compound, system, theory, minimum interatomic distance between C of the adsorbed molecule and Ru of the substrate surface [Å], "z(Ru, precursor) − z(top heavy atom, undisturbed layer) [Å]", Q_Bader(adsorbate) [e]
bare Ru(0001) slab, "tricarbonyl(trimethylenemethane)ruthenium adsorbed on a full inhibitor layer of 2,2,6,6-tetramethyl-3,5-heptanedione (enol) (bound by Hthd → C11H19O2* + ½ H2; 1.9 per nm²), less one molecule per cell,, supercell area of 1.57 nm²", r²SCAN+rVV10, 2.40, -0.7, -0.20